| Formula | Symmetry | System | Method | Remark | Result |
|---|---|---|---|---|---|
| Ni3Al2 | Fdd2 | - | GGA-PBEsol | - | mean density of states in a window of roughly ±0.4 eV centred on E$_F$ 0.628 states/eV per atom |
| Sc2ZrN3 | P-3m1 | - | HSE06 | - | mean density of states in a window of roughly ±0.4 eV centred on E$_F$ 0.141 states/eV per atom |
| Sn$_6$Sb$_2$TeSe$_3$ | P$\bar{1}$ | - | HSE06 | - | mean density of states in a window of roughly ±0.4 eV centred on E$_F$ 0.417 states/eV per atom |
| SrPdAg4 | F-43m | neutral Ag-on-Pd antisite, 24-atom cell | r2SCAN+rVV10 | - | mean density of states in a window of roughly ±0.4 eV centred on E$_F$ 0.280 states/eV per atom |
| Y3NiIn2Ga3 | P31m | Al substituting for Ga, 1 in 9 | LDA | - | mean density of states in a window of roughly ±0.4 eV centred on E$_F$ 0.423 states/eV per atom |
| HfTi$_4$N$_5$ | I4/mmm | Bi$_{\mathrm{Hf}}$, 1 of 5 replaced | GGA-PBEsol | - | mean density of states in a window of roughly ±0.4 eV centred on E$_F$ 0.417 states/eV per atom |
| Fe$_6$BSi$_2$ | P31m | neutral Vac$_{\mathrm{Fe}}$ (13-fold site), 27-atom host supercell | GGA-PBEsol | - | mean density of states in a window of roughly ±0.4 eV centred on E$_F$ 0.704 states/eV per atom; spin polarisation in the vicinity of the Fermi level -31.26 %; total spin magnetic moment of the cell 32.65 μB; maximum local spin moment 2.181 μB |
| Ti$_{12}$CuNi$_3$ | I4/mmm | - | r2SCAN+rVV10 | - | mean density of states in a window of roughly ±0.4 eV centred on E$_F$ 1.116 states/eV per atom; energy relative to the composition-weighted average of Ti$_3$Cu and Ti$_3$Ni in their P4/mmm forms 8.449 meV atom⁻¹ |
| MnNi$_4$Si$_4$Ge$_2$ | C2 | - | r²SCAN | - | mean density of states in a window of roughly ±0.4 eV centred on E$_F$ 0.351 states/eV per atom; spin polarisation in the vicinity of the Fermi level -10.67 %; maximum local spin moment 4.089 μB; energy relative to the composition-weighted average of MnNi$_4$Ge$_6$ and MnNi$_4$Si$_6$ in their I$\bar{4}$2m forms 5.162 meV atom⁻¹ |
| Nb$_2$W$_2$S$_3$Se$_5$ | Pm | - | rVV10 | - | mean density of states in a window of roughly ±0.4 eV centred on E$_F$ 0.457 states/eV per atom |
| β-LiPb | Pm$\bar{3}$m | - | r²SCAN | - | mean density of states in a window of roughly ±0.4 eV centred on E$_F$ 0.329 states/eV per atom |
| TiIrSi | Pnma | neutral Ir-on-Si antisite, 24-atom cell | r2SCAN+D3(BJ)-ATM | - | mean density of states in a window of roughly ±0.4 eV centred on E$_F$ 0.576 states/eV per atom |
| Mo2Ru5 | R-3m | - | r²SCAN | - | mean density of states in a window of roughly ±0.4 eV centred on E$_F$ 1.090 states/eV per atom |
| YV$_6$Sn$_6$ | P6/mmm | - | r2SCAN+SOC | - | mean density of states in a window of roughly ±0.4 eV centred on E$_F$ 0.557 states/eV per atom |
| Ba$_2$Zn$_3$In$_2$ | C2/m | - | LDA | - | mean density of states in a window of roughly ±0.4 eV centred on E$_F$ 0.677 states/eV per atom |
| Pd3Al | I4/mcm | - | TM | - | mean density of states in a window of roughly ±0.4 eV centred on E$_F$ 0.586 states/eV per atom |
| RuPdGaAl | F$\bar{4}$3m | Ni$_{\mathrm{Al}}$, dopant: Ni, 12.5% | HSE06 | - | mean density of states in a window of roughly ±0.4 eV centred on E$_F$ 0.248 states/eV per atom |
| Ca$_3$Mg$_7$In$_4$ | P$\bar{1}$ | neutral Ca$_{\mathrm{Mg}}$ (next to 2 Ca, 3 In and 5 Mg), 28-atom host supercell | vdW-DF | - | mean density of states in a window of roughly ±0.4 eV centred on E$_F$ 0.504 states/eV per atom |
| HfFePdAl | I$\bar{4}$m2 | Cd$_{\mathrm{Al}}$, 1 of 8 replaced | r²SCAN | - | mean density of states in a window of roughly ±0.4 eV centred on E$_F$ 0.643 states/eV per atom; total spin magnetic moment of the cell 0.000 μB; maximum local spin moment 2.046 μB |
| AlB2-type YB$_2$ | P6/mmm | P$_{\mathrm{B}}$, 1 of 16 replaced | vdW-DF3-opt1 | - | mean density of states in a window of roughly ±0.4 eV centred on E$_F$ 0.306 states/eV per atom |
| MoVSe$_2$Te$_2$ | P$\bar{6}$m2 | Ta$_{\mathrm{V}}$, 1 of 4 replaced | rev-vdW-DF2 | - | mean density of states in a window of roughly ±0.4 eV centred on E$_F$ 0.522 states/eV per atom; spin polarisation in the vicinity of the Fermi level -16.40 %; total spin magnetic moment of the cell 3.052 μB; maximum local spin moment 0.913 μB |
| Hf4ZrS8Te2 | P3m1 | neutral Te vacancy (next to 3 Zr), 45-atom cell | r²SCAN | - | mean density of states in a window of roughly ±0.4 eV centred on E$_F$ 0.275 states/eV per atom |
| D022 TiAl$_3$ | I4/mmm | Ta$_{\mathrm{Ti}}$, 1 of 9 replaced | HISS | - | mean density of states in a window of roughly ±0.4 eV centred on E$_F$ 0.295 states/eV per atom |
| NiPtAl | Pnma | - | r2SCAN+rVV10 | - | mean density of states in a window of roughly ±0.4 eV centred on E$_F$ 0.549 states/eV per atom |
| Zr$_7$In | Fm$\bar{3}$m | - | LDA | - | mean density of states in a window of roughly ±0.4 eV centred on E$_F$ 1.426 states/eV per atom |
| PtNiCu$_2$ | I$\bar{4}$m2 | - | r²SCAN | doubtful: the average over energy may be far from the value at the Fermi level itself, and can even change the other way | mean density of states in a window of roughly ±0.4 eV centred on E$_F$ 1.078 states/eV per atom |
| CaPt$_4$Ga$_6$ | P$\bar{6}$m2 | Pd$_{\mathrm{Pt}}$ (10-fold site), 1 of 12 replaced | GGA-PBEsol | - | mean density of states in a window of roughly ±0.4 eV centred on E$_F$ 0.370 states/eV per atom |
| CV$_2$ | P$\bar{3}$m1 | - | HISS | - | mean density of states in a window of roughly ±0.4 eV centred on E$_F$ 0.322 states/eV per atom |
| YMn₂Pd₉ | P4/mmm | - | OFR2 | not the ground state | mean density of states in a window of roughly ±0.4 eV centred on E$_F$ 0.790 states/eV per atom; spin polarisation in the vicinity of the Fermi level -3.08 %; maximum local spin moment 4.004 μB |
| Nb$_2$C | P$\bar{3}$m1 | - | r²SCAN | - | mean density of states in a window of roughly ±0.4 eV centred on E$_F$ 0.397 states/eV per atom |
| cubic Laves phase NbCo$_2$ | - | Rh$_{\mathrm{Co}}$, 1 of 16 replaced | r²SCAN | - | mean density of states in a window of roughly ±0.4 eV centred on E$_F$ 1.423 states/eV per atom |
| Co3Si | P63/mmc | Mn substituting for Co, 1 in 18 | r2SCAN+SOC | - | mean density of states in a window of roughly ±0.4 eV centred on E$_F$ 0.990 states/eV per atom; total spin magnetic moment of the cell 22.77 μB; maximum local spin moment 2.831 μB; maximum on-site orbital magnetic moment (absolute value) 0.065 μB |